Simulation summary

crystal & space group & system & method & remark & result & expt. \\
\hline
Mn5HfAs4 & Cm & - & DFT (PBEsol) & - & mean distance from Mn to its 8 nearest neighbours 2.575 Å; mean distance from Hf to its 8 nearest neighbours 2.708 Å & - \\
Ni2SbTe2 & P63/mmc & Mn on the Ni site, Mn doping level: 25% & rev-vdW-DF2 & - & density of states within about 0.4 eV of the Fermi level 0.611 states/eV per atom; spin polarisation near the Fermi level -8.59 %; net spin moment of the cell 3.032 μB; largest spin moment on one atom 3.009 μB & - \\
sodium lutetium sulfide & R-3m & (11-20) slab, slab thickness = 5.8 Å & DFT (PBEsol) & - & ionization potential 4.61 eV & - \\
HfTa2C3 & P-3m1 & - & DFT (r2SCAN) & - & density of states within about 0.4 eV of the Fermi level 0.266 states/eV per atom & - \\
rutile chromium(IV) oxide & - & neutral missing O atom, 24 atoms per supercell & DFT (PBEsol) & - & mean outward shift of the defect site's first shell of neighbours 0.182 Å; largest shift of a host atom 0.275 Å & - \\
MoW3Se7Te & Cm & neutral Mo-on-Se antisite (site 3 of 7), 24 atoms per supercell & r2SCAN0 & - & theoretical widest gap near the Fermi level 1.744 eV; theoretical gap between filled and empty levels 1.744 eV; net spin moment of the cell 2 μB; largest spin moment on one atom 1.946 μB & - \\
ordered In0.5Ga0.5Se & R3m & +2% biaxial strain in the (0001) plane, indexed on the ordered cell & PBE+D3(BJ) & - & lattice constant a 3.971 Å; lattice constant c 24.03 Å & - \\
ordered InAs0.75Sb0.25 & P-43m & - & DFT (PBEsol) & - & formation energy -0.15 eV per atom & - \\
Hf3CN2 & Immm & (001) slab, slab thickness = 4.8 Å & DFT (r2SCAN) & - & work function 2.82 eV & - \\
NbTaS2Se2 & P3m1 & Br on the Se site (site 1 of 4), Br doping level: 25% & DFT-LDA & doubtful & density of states within about 0.4 eV of the Fermi level 0.558 states/eV per atom & - \\
L11 CuPt & R-3m & (11-20) slab, slab thickness = 8.1 Å & MEAM (force field) & - & surface energy 1.96 J/m² & - \\
TiInF4 & P-43m & Pb on the In site, 1-in-4 replacement & DFT (PBEsol) & doubtful & largest spin moment on one atom 0.730 μB & - \\
AlBP2 & C2/m & (100) surface, 5.9 Å film & PBE+D3 & doubtful: it includes the strain energy of another functional's geometry & surface energy 0.88 J/m² & - \\
elemental iron & - & (001) surface slab, thickness ≈ 7 Å & DFT (PBE) & doubtful & height between the outermost atoms 5.655 Å & - \\
L10 InMg & - & - & DFT (PBEsol) & - & density of states within about 0.2 eV of the Fermi level 0.414 states/eV per atom; mean Fermi velocity 12.61 10⁵ m/s & - \\
Al2W3HfC2 & P3m1 & - & DFT-LDA & - & density of states within about 0.4 eV of the Fermi level 0.427 states/eV per atom & - \\
ordered Mg0.25Zn0.75 & P63/mmc & - & DFT (r2SCAN) & - & density of states within about 0.4 eV of the Fermi level 0.234 states/eV per atom & - \\
Zr2HfN3 & Pmmn & (010) slab, slab thickness = 9.2 Å & DFT (r2SCAN) & doubtful & density of states within about 0.2 eV of the Fermi level 0.397 states/eV per atom & - \\
WGeSi & I4mm & (110) slab, slab thickness = 9.3 Å & DFT (r2SCAN) & doubtful: it includes the strain energy of another functional's geometry & surface energy 2.10 J/m² & - \\
AlGaInYN4 & Cm & - & DFT (r2SCAN) & - & volume 13.8 Å³ per atom & - \\
Tl3AsSeS2 & Cm & - & PET-MAD-S 1.6 (machine-learned potential) & - & formation energy -0.41 eV per atom & - \\
trimagnesium diphosphide & P-3m1 & - & PBE0@PBE & - & theoretical band gap 2.48 eV & Mg3P2 (Ia-3): band gap 1.6 eV (approximate value) \\
NiCuAl2 & P4/mmm & - & DFT (PBEsol) & - & density of states within about 0.2 eV of the Fermi level 0.225 states/eV per atom; mean Fermi velocity 8.782 10⁵ m/s & - \\
SnSi3C2Ge2 & P3m1 & neutral Ge-on-Sn antisite, 32-atom cell & GFN1-xTB (tight binding) & - & density of states within about 0.4 eV of the Fermi level 0.150 states/eV per atom & - \\